{"compound": "rhombohedral Co4GaTi3 (11-20) surface", "space_group": "R-3m", "method": "r2SCAN meta-GGA", "surface energy [J/m2]": 2.40}
{"compound": "hexagonal thallium bismuth sulfide (10-14) surface", "space_group": "P63/mmc", "method": "r2SCAN meta-GGA", "surface energy [J/m2]": 0.27}
{"compound": "trigonal Mo3O8Zr (0001) surface", "space_group": "P3m1", "method": "r2SCAN meta-GGA", "remark": "may be polar", "surface energy [J/m2]": 2.08}
{"compound": "tetragonal IrPRh (100) surface", "space_group": "P4/nmm", "method": "r2SCAN meta-GGA", "surface energy [J/m2]": 1.96}
{"compound": "tetragonal CuNiZn2 (221) surface", "space_group": "P4/mmm", "system": "nonmagnetic calculation", "method": "r2SCAN meta-GGA", "surface energy [J/m2]": 1.60}
{"compound": "orthorhombic AcCaGe3 (150) surface", "space_group": "Cmcm", "method": "r2SCAN meta-GGA", "surface energy [J/m2]": 0.71}
{"compound": "tetragonal ditungsten boride (211) surface", "space_group": "I4/mcm", "method": "r2SCAN meta-GGA", "surface energy [J/m2]": 3.28}
{"compound": "monoclinic Cs6Ga4LiNbS12 (100) surface", "space_group": "C2", "method": "r2SCAN meta-GGA", "surface energy [J/m2]": 0.23}